Simulation summary

## In2Ge2O5 (P-3m1)
r2SCAN results
remark: doubtful: it includes the strain energy of another functional's geometry
formation energy: -1.14 eV per atom

## Y4Ag4Se3STe4 (Pm)
PET-MAD-S 1.6 (machine-learned potential) results
formation energy: -1.30 eV per atom

## Zr2PdLi3Al2 (P3m1)
PBEsol results
formation energy: -0.15 eV per atom

## BaSrCa2Te8 (P422)
HSE06 results
formation energy: -1.26 eV per atom

## InAl4BAs6 (P3m1)
AM05 results
remark: doubtful: it includes the strain energy of another functional's geometry
formation energy: -0.16 eV per atom

## BaCaRuGaO6 (F-43m)
SCAN results
remark: not the ground state; doubtful: it includes the strain energy of another functional's geometry
formation energy: -2.27 eV per atom

## Ba2Mo2NO5 (P4/mmm)
r2SCAN+rVV10 results
formation energy: -2.46 eV per atom

## HfZrCo2Au2Zn2 (P-4m2)
HSE06 results
remark: doubtful: it includes the strain energy of another functional's geometry
formation energy: -0.44 eV per atom

## BaAgPTe4 (I-4)
BLYP results
remark: doubtful: it includes the strain energy of another functional's geometry
formation energy: -0.43 eV per atom

## Mn2FeGa3 (P4/mmm)
PBEsol results
formation energy: -0.14 eV per atom

## K3AlF6 (tripotassium hexafluoroaluminate) (I4/m)
PET-MAD-S 1.6 (machine-learned potential) results
formation energy: -3.46 eV per atom
measured: K3AlF6 (I41/a): formation enthalpy -3326.3 kJ/mol, or -3.4475 eV/atom (298 K)

## ZrTiSe2S2 (P2/m)
rev-vdW-DF2 results
formation energy: -1.41 eV per atom

## ZnPb2Sn2Te5 (R3m)
vdW-DF-C09 results
formation energy: -0.30 eV per atom

## Pt10NiPd (P2/m)
PBEsol results
formation energy: 0.02 eV per atom

## LiTlO (P63mc)
r2SCAN results
remark: doubtful: it includes the strain energy of another functional's geometry
formation energy: -1.21 eV per atom

## MoAu8 (I4/mmm)
r2SCAN results
remark: doubtful: it includes the strain energy of another functional's geometry
formation energy: 0.17 eV per atom

## CrMo2C2 (R-3m)
PBEsol results
formation energy: -0.02 eV per atom

## CsRbOsO4 (I-4)
PBEsol results
formation energy: -1.37 eV per atom

## YScAu2Ge2 (P3m1)
rev-vdW-DF2 results
formation energy: -0.82 eV per atom

## NbZn2Tl (P4/mmm)
HSE06 results
formation energy: 0.05 eV per atom

## HfTe (P-6m2)
MACE-MPA-0 (machine-learned potential) results
formation energy: -0.63 eV per atom

## NbS2 (niobium(IV) sulfide) (P63/mmc)
r2SCAN+rVV10 results
remark: doubtful: it includes the strain energy of another functional's geometry
formation energy: -1.27 eV per atom
measured: NbS2 (phase not stated): formation enthalpy -356 kJ/mol (298.15 K)

## Fe3Pd4Si (I4/mmm)
HSE06 results
remark: not the ground state
formation energy: -0.44 eV per atom

## Mo3Pt5 (Cmmm)
PBEsol results
formation energy: -0.24 eV per atom

## RhAgRu6 (P2/m)
MACE-MPA-0 (machine-learned potential) results
formation energy: 0.24 eV per atom

## In3GaP3Sb (Amm2)
HSE06 results
formation energy: -0.31 eV per atom

## Cd2LaPt (Cmcm)
PET-OMat-S (machine-learned potential) results
formation energy: -0.69 eV per atom

## C8H8O2Se2 (P-1)
r2SCAN+D3(BJ) results
formation energy: -0.16 eV per atom

## BaRh2P2 (I4/mmm)
PET-MAD-S 1.6 (machine-learned potential) results
formation energy: -1.11 eV per atom

## Fe2NiSn (P4/mmm)
LAK results
remark: doubtful: it includes the strain energy of another functional's geometry
formation energy: 0.13 eV per atom

## Li2Al2Se3Te (Pm)
rev-vdW-DF2 results
formation energy: -0.84 eV per atom

## PuOs2Sn2 (I4/mmm)
optB86b-vdW results
remark: doubtful: it includes the strain energy of another functional's geometry
formation energy: 0.19 eV per atom